Simulation summary

r²SCAN gives Na2CaAl2SiO4(PO4)2 (space group I41/acd) a ρ of 3.51 g cm⁻³, an energy relative to the most stable decomposition products of 24 meV per atom and an E_coh per atom of 5.74 eV/atom.
r²SCAN gives ordered MoSe0.5S1.5 (space group No. 62) a ρ of 5.15 g cm⁻³, an energy relative to the most stable decomposition products of 0 meV per atom and an E_coh per atom of 4.70 eV/atom.
r²SCAN gives Bi10Cu11Sb2S23 (space group No. 6) a ρ of 6.02 g cm⁻³.
r²SCAN predicts that the iron gallium aluminum silicide Fe35Ga2Al7Si26 (space group No. 148) has a ρ of 6.85 g cm⁻³, an energy relative to the most stable decomposition products of 24 meV per atom, an E_coh per atom of 4.77 eV/atom and a density of states at the Fermi energy of 0.25 per eV per atom.
r2SCAN+U+rVV10 gives NaCa6MnW8O32 (space group No. 1) a ρ of 6.38 g cm⁻³ and an energy relative to the most stable decomposition products of 33 meV per atom.
r²SCAN gives the cobalt gallium tin germanide Co2GaSnGe (space group No. 156) a ρ of 8.56 g cm⁻³, an E_coh per atom of 3.88 eV/atom and a density of states at the Fermi energy of 0.337 per eV per atom.
r2SCAN+rVV10 gives the sodium molybdenum telluride Na2Mo3Te4 (space group No. 2) a ρ of 6.25 g cm⁻³, an energy relative to the most stable decomposition products of 57 meV per atom and an E_coh per atom of 3.89 eV/atom.
r²SCAN predicts that Lu2MoO6 (space group C2/c) has a ρ of 8.21 g cm⁻³, an energy relative to the most stable decomposition products of -31 meV per atom and an E_coh per atom of 6.65 eV/atom.
r²SCAN gives the tantalum vanadium tin carbide Ta2V2Sn2C3 (space group No. 12) a ρ of 9.99 g cm⁻³, an E_coh per atom of 6.51 eV/atom and a density of states at the Fermi energy of 0.321 per eV per atom.
r²SCAN predicts that the lutetium hafnium nitride Lu6Hf3N10 (space group No. 36) has a ρ of 11.75 g cm⁻³, an energy relative to the most stable decomposition products of 11 meV per atom and an E_coh per atom of 6.88 eV/atom.
r2SCAN+D4 predicts that AsPSe3 (space group No. 14) has a ρ of 4.33 g cm⁻³ and an energy relative to the most stable decomposition products of 2 meV per atom.
r2SCAN+rVV10 predicts that Rb2GeCl4 (space group No. 62) has a ρ of 3.04 g cm⁻³, an energy relative to the most stable decomposition products of 5 meV per atom and an E_coh per atom of 3.33 eV/atom.
r²SCAN gives Mn4NiSb4 (space group I4/m) a ρ of 6.84 g cm⁻³, an energy relative to the most stable decomposition products of 115 meV per atom, an E_coh per atom of 3.25 eV/atom and a density of states at the Fermi energy of 0.48 per eV per atom.
r²SCAN gives NaBi7Cu7RuO8Se8 (space group No. 6) a ρ of 8.14 g cm⁻³, an energy relative to the most stable decomposition products of 32 meV per atom and an E_coh per atom of 3.66 eV/atom.
r²SCAN gives chalcopyrite BeCN2 a ρ of 3.34 g cm⁻³, an energy relative to the most stable decomposition products of 131 meV per atom and an E_coh per atom of 5.70 eV/atom.
r²SCAN predicts that the thorium platinum antimonide Th3Pt3Sb4 (space group No. 220) has a ρ of 11.98 g cm⁻³, an energy relative to the most stable decomposition products of -220 meV per atom and an E_coh per atom of 5.76 eV/atom.